First-principles data

HSE06-D3(BJ)//r2SCAN+rVV10 run on amorphous SiO2 with a surface OH concentration of 4.1 × 10¹⁴ cm⁻², etch step (*O)SiF3 + FNO(g) → *ONO + SiF4(g) (FNO breaking the last Si-O back bond; once the site has reacted with 2 HF), initial coordination shell of the reacting Si: 3 F at 1.56, 1.57 and 1.57 Å plus 1 O at 1.60 Å, scissile bond 1.60 Å, supercell area 1.45 nm² (remark: one patch of a glass that a learned potential made; one site of one small amorphous model; the surface is metastable, as it has a lower form) finished: calculated thin-slab bandgap (before the etch step, surface states included) = 7.53 eV, position of the slab's highest filled level prior to reaction, with the vacuum level set to zero = -9.13 eV, lowest unoccupied orbital energy of the initial slab on the absolute vacuum scale = -1.60 eV, calculated thin-slab band gap including surface states after the reaction step and removal of any gaseous product = 5.06 eV, highest occupied orbital energy ε_HOMO of the slab relative to E_vac (post-step, any volatile product removed) = -8.59 eV, position of the slab's lowest empty electronic level after the step and loss of any gaseous product (vacuum level set to zero) = -3.53 eV
HSE06-D3(BJ)//r2SCAN+rVV10 run on β-Si3N4(0001) with a mixed termination of 6.0 NH2 nm⁻² and 6.0 NH nm⁻², etch step (*N)2(*NH)SiF + HF(g) + H2O(g) → (*N)2SiF2···*NH2 + H2O(g) (HF adding across the Si-N back bond (to *NH), with H2O as the proton's relay; biaxially strained by +4%), periodic slab with a lateral area of 1.62 nm² (remark: the saddle covers only part of the step) finished: calculated thin-slab bandgap (transition state, surface states included) = 4.92 eV
HSE06-D3(BJ)//r2SCAN+rVV10 run on dimerized silicon (100)-(2×1) with one Si–H bond per dimer atom, reaction Si-H* + Si2H6 → Si-SiH3* + SiH4 (ligand exchange on a hydrogen-ended surface), periodic cell with a 1.18 nm² cross section (remark: its k-points omit Γ, so the gap may be too wide) finished: calculated electronic gap of the thin slab model with its surface states prior to the reaction step = 2.12 eV, ε_HOMO of the starting slab relative to the vacuum level = -5.50 eV, position of the initial slab's lowest empty electronic state relative to E_vac = -3.38 eV, calculated electronic gap of the thin slab model with its surface states in the TS structure = 2.12 eV, calculated thin-slab band gap including surface states after the reaction and removal of any gaseous product = 2.13 eV, highest occupied orbital energy E_HOMO of the reacted slab (vacuum level at zero, any gaseous product desorbed) = -5.51 eV
r2SCAN+rVV10 run on amorphous InGaZnO4 with 6.9 × 10¹⁴ OH groups/cm², reaction O-H* + InCl3 → O-InCl2* + HCl (first ligand exchange), periodic cell with a 1.16 nm² cross section (remark: one patch of a glass that a learned potential made) finished: calculated electronic gap of the thin slab model with its surface states prior to the reaction step = 1.87 eV, calculated electronic gap of the thin slab model with its surface states in the TS structure = 1.79 eV, calculated thin-slab band gap including surface states after the reaction and removal of any gaseous product = 1.83 eV